DFT-HSE06 predicts that BaLaCuSe3 (Pnma) has a calculated VBM–CBM gap of 1.94 eV.
DFT-r2SCAN gives Sc8OsV7O32 (C2) a calculated VBM–CBM gap of 0.87 eV.
DD-r2SCANH with spin-orbit coupling predicts that chalcopyrite Ga2SbAs has a calculated VBM–CBM gap of 0.88 eV. Experiment gives GaAs0.5Sb0.5 (alloy, F-43m) a band gap of 0.81 eV.
DFT-HSE06 predicts that Bi4ZnO9 (P2/c) has a calculated VBM–CBM gap of 2.60 eV.
G0W0 with spin-orbit coupling predicts that Lu2ZrO5 (P1) has a calculated VBM–CBM gap of 5.33 eV.
DFT-r2SCAN gives Gd2GeB2O8 (Pbcn) a calculated VBM–CBM gap of 4.96 eV.
r2SCAN0 predicts that Y16Al15RhO48 (P-1) has a calculated VBM–CBM gap of 6.00 eV.
DFT-r2SCAN gives PuIn3 (Pm-3m) a calculated VBM–CBM gap of 0.00 eV.
DFT-r2SCAN predicts that ThNb2N4 (Cmcm) has a calculated VBM–CBM gap of 0.00 eV.
r2SCANh predicts that TlMg24Al15N32 (P1) (ISPIN = 1) has a calculated VBM–CBM gap of 3.46 eV.
DFT-r2SCAN gives Zr6GaC4 (Cmcm) a calculated VBM–CBM gap of 0.00 eV.
DD-RSH-CAM with spin-orbit coupling gives Mg3Nb2O8 (C2/c) a calculated VBM–CBM gap of 6.95 eV.
DFT-HSE06 gives Cs6OBr4 (R-3c) a calculated VBM–CBM gap of 3.05 eV.
DFT-HSE06 gives BiTiNbO6 (Pna21) a calculated VBM–CBM gap of 3.67 eV.
r2SCAN+rVV10 gives Sc2S5O13 (P-1) a calculated VBM–CBM gap of 2.29 eV.
DFT-HSE06 gives CoSc3O7 (Amm2) a calculated VBM–CBM gap of 1.07 eV.